DFT results

DFT (PBEsol) gives Ag4CuAu3Sb4 in I-42m a formation energy of 0.0 eV/atom.
r2SCAN+SOC gives Ag3Sc2Au2Zn in P-4m2 (remark: doubtful: it includes the strain energy of another functional's geometry) a formation energy of -0.4 eV/atom.
r2SCAN-L predicts that CaAgAl$_{6}$ in P4/mmm has a formation energy of -0.2 eV/atom.
hybrid DFT (HSE06) gives Li$_{2}$TlAsI$_{6}$ in R-3 a formation energy of -0.8 eV/atom.
BEEF-vdW gives Y$_{3}$AlHf$_{2}$N$_{4}$ in Cm a formation energy of -1.2 eV/atom.
hybrid DFT (HSE06) predicts that MoWO$_{3}$ in R3c has a formation energy of -1.6 eV/atom.
r2SCAN+D3(BJ) gives BiSb$_{3}$S$_{4}$Se$_{2}$ in Cm a formation energy of -0.4 eV/atom.
rVV10 gives Ga$_{4}$Te$_{3}$Se in Pm a formation energy of -0.4 eV/atom.
WC gives Ga$_{5}$AlAs$_{4}$N$_{2}$ in P3m1 (remark: doubtful: it includes the strain energy of another functional's geometry) a formation energy of -0.1 eV/atom.
DFT (PBEsol) predicts that TiNbRu$_{4}$Al$_{2}$ in Pmm2 has a formation energy of -0.4 eV/atom.
DFT (r2SCAN) predicts that Ge$_{2}$S$_{3}$Se in Pm (remark: doubtful: it includes the strain energy of another functional's geometry) has a formation energy of -0.2 eV/atom.
DFT (r2SCAN) predicts that K$_{3}$Ag$_{3}$As$_{2}$ in R-3m has a formation energy of -0.4 eV/atom.
OFR2 predicts that Ti2WRh in P4/mmm has a formation energy of -0.5 eV/atom.
AM05 gives Co$_{2}$TiSi$_{2}$ in I4/mmm a formation energy of -0.7 eV/atom.
DFT (LDA) predicts that HfCuZn$_{4}$ in P6/mmm (remark: doubtful: it includes the strain energy of another functional's geometry) has a formation energy of -0.1 eV/atom.
hybrid DFT (HSE06) gives SrHfF$_{6}$ in Fm-3m (R-3 before relaxation) (remark: doubtful: it includes the strain energy of another functional's geometry) a formation energy of -4.0 eV/atom.